Calculated properties

Compound, Symmetry, Case, Theory, Remark, Result
InGa₃As₂SbP, Pm, -, SG4, -, shear modulus (VRH average) 33.31 GPa; Hill Young's modulus EH 84.88 GPa; highest phonon frequency at q = 0 for the cell used in the calculation 318.1 1/cm; ΔE_mix vs. Amm2 InGa₃As₂Sb₂ and Amm2 InGa₃As₂P₂ 24.22 meV atom⁻¹; Poisson's ratio from the Hill-averaged bulk and shear moduli 0.274; estimated Vickers hardness (empirical correlation) 5.029 GPa
CsClF₆, R3̄m, -, DFT-PBEsol, doubtful: two programs disagree under PBEsol, V/N 18.3 Å³/atom
Mg₂HfZr₇Zn₂, I4mm, +3% [001] uniaxial strain, rVV10, -, density of electronic states g(E) within roughly 0.4 eV on either side of the Fermi level 0.987 states/eV per atom; energy relative to the unstrained structure 2.537 meV atom⁻¹; uniaxial stress (tension positive) 1.106 GPa
chalcopyrite ZnGeSb2, I-42d, +1.5% biaxial strain in the (001) plane, DFT (LDA), -, V/N 27.7 Å³/atom